Formula	Space group	Method	Speed of sound (longitudinal, polycrystalline) [km s⁻¹]	Polycrystalline shear wave velocity [km s⁻¹]	θ_D from elastic constants [K]
cubic Sc2PdAg	No. 225	PET-OMAD-S (machine-learned potential)	4.617	2.243	284.9
monoclinic WTiSiGe3	No. 8	PBEsol	6.085	3.795	507.0
tetragonal FePt2Cd	No. 123	PBEsol	4.326	2.169	293.5
orthorhombic In2GaAlSb4	No. 38	PET-OMat-S (machine-learned potential)	3.709	2.067	213.2
Ti3Ge	Pm-3n	SevenNet-l3i5 (machine-learned potential)	6.001	2.991	396.5
orthorhombic BaSrMg	No. 74	PBEsol	2.677	1.444	135.7
monoclinic Sr4Y3Sc5O16	No. 6	PBEsol	6.957	3.905	549.8
monoclinic Ba2Mg4Se5S	No. 5	PBEsol	4.409	2.464	278.6
cubic La4SeO3	No. 221	r2SCAN	5.103	2.865	347.0
monoclinic Zn2Pd3PtSi4	No. 5	PBEsol	5.079	2.480	330.7
monoclinic BaSr2NiO4	No. 15	PBEsol	5.062	2.771	364.9
monoclinic BaSr3Mg2Sb3As	No. 8	PBEsol	3.752	2.132	220.0
Na2LiAg2AuC6	C2	PBEsol	3.811	2.045	252.9
orthorhombic GaAl2SbAs2	No. 44	LDA	5.136	2.896	331.9
Ta2WTi3	Amm2	PBEsol	4.576	2.235	292.4
Al3AsSb2	Imm2	PBEsol	4.973	2.781	307.0